[r2SCAN ΔSCF on r2SCAN+rVV10 geometries] SiO2(101) (α-cristobalite, single SiOH: 4.9 nm⁻²), W atom (in C8H19N2OW; bonded to 2 N and O, and to O of the surface) of the adsorbed product of the step O-W(NtBu)2(NMe2)* + H2O → O-W(NtBu)2(OH)* + HNMe2 (earlier: W(NtBu)2(NMe2)2 binds at O-H and loses NMe2 as HNMe2), coverage 0.61 × 10¹⁴ cm⁻² (remark: not checked against measurements; the product may have lower forms; less sure for a transition metal in a compound): core-level W 4f7/2 binding-energy shift (relative to W bonded to 4 N in gaseous W(NtBu)2(NMe2)2) = 1.22 eV, initial-state part of the W 4f7/2 shift (relative to W bonded to 4 N in gaseous W(NtBu)2(NMe2)2) = 1.50 eV, final-state (screening) part of the W 4f7/2 shift (relative to W bonded to 4 N in gaseous W(NtBu)2(NMe2)2) = -0.28 eV